Task: estimate the DFT (r2SCAN) result for an O atom (bonded to 2 Ga and 1 Zn at 1.81 to 1.94 Å) in amorphous In-Ga-Zn oxide (In:Ga:Zn = 1:3:2) (defect-free, quenched sample 8) (remark: such values missed their lab check; a learned potential made the glass).
Answer: C_Q (e²qQ/h) of ¹⁷O 5.66 MHz and EFG tensor asymmetry 0.67

Q: What does RPBE on r²SCAN geometries give for hafnium diffusion by exchange with a vacancy in MoSi2 [I4/mmm, tetragonal] (substituting for Mo, as a complex with a vacant Mo site) (remark: not checked against measurements; may not be converged with the cell's size)?
A: The solute–vacancy binding energy (positive = attractive) is 0.09 eV.

Task: estimate the r²SCAN with HSE06 band edges result for a boron dopant on an oxygen site (B_O) in B-Ta2O5 [C2/c, monoclinic] (8f position, CN = 2 (Ta), average neighbour distance 1.92 Å) (remark: a charge may not be stable; a further charge may be stable).
Answer: q_min (lowest stable charge state) -3 e

Q: What does rev-vdW-DF2 give for the elementary step cyclo[CCCHCHCHCH]* → cyclo[CCCCHCHCH]* + H* on the Si/Ti-terminated Ti5Si3(0001) surface (remark: the program warned about an electronic state)?
A: The stretched C-H bond length in the TS geometry (bond breaking) is 1.73 Å, the ν‡ (magnitude of the imaginary frequency, fixed slab) is 861 cm^-1, the net charge on the adsorbate at the saddle point (Bader partitioning) is -2.21 e and the change in forward activation energy on including zero-point energy is -0.18 eV.